At the PBEsol on HSE06 geometries level, Si on Hf's site next to Sn on Hf's site in monoclinic HfO2 (P21/c) (charge -1, spin 1/2, about C1 symmetry, nucleus: O with 2 Hf at 2.01 to 2.11 Å and 1 Sn at 2.07 Å, 2.07 Å from the atom with the most spin) (remark: this charge is never the stable one) shows an isotropic ¹⁷O hyperfine coupling a of -48.8 MHz, an axial ¹⁷O hyperfine coupling b (A∥ = a + 2b) of -9.64 MHz, a quadrupole coupling eQVzz/h of ¹⁷O of -2.05 MHz and a net spin on the atom (in its Voronoi cell) of 0.064 electrons.
At the PBEsol on HSE06 geometries level, the Y-Y pair (Y(Al)–Y(Al)) in corundum (Al₂O₃) (charge +2, spin 1, about C1 symmetry, nucleus: O with 3 Al at 1.89 to 2.01 Å and 1 Y at 2.52 Å, 7.33 Å from the atom with the most spin) shows an isotropic ¹⁷O hyperfine coupling a of -12.5 MHz, an axial ¹⁷O hyperfine coupling b (A∥ = a + 2b) of -34.9 MHz, a quadrupole coupling eQVzz/h of ¹⁷O of -6.42 MHz and a net spin on the atom (in its Voronoi cell) of 0.445 electrons.